Calculated properties

We ran DFT-HSE06 on A15 Nb3Sn and found that its density of electronic states g(E) within roughly 0.4 eV on either side of the Fermi level is 0.868 states/eV per atom.

When Nb4Mo5 in P-3m1 is calculated with DFT-PBEsol, the density of electronic states g(E) within roughly 0.4 eV on either side of the Fermi level is 0.557 states/eV per atom.

We ran r2SCAN+D3(BJ)-ATM on a neutral Te vacancy defect (site 4 of 7) in Zr3TiSeTe7 in P3m1 (36-atom host supercell) and found that its density of electronic states g(E) within roughly 0.4 eV on either side of the Fermi level is 0.490 states/eV per atom.

When substitutional Co on the Ru site in Ba3Ru2NiO9 in P-3m1 (1 out of 4) is calculated with DFT-PBEsol (remark: not the ground state; doubtful: the moment doesn't fit the electron count, so bands are partly filled on this k-mesh), the density of electronic states g(E) within roughly 0.4 eV on either side of the Fermi level is 0.485 states/eV per atom, the spin polarisation near the Fermi level is -2.74 %, the net spin magnetic moment per cell is 6.722 μB and the highest spin moment of any atom is 2.606 μB.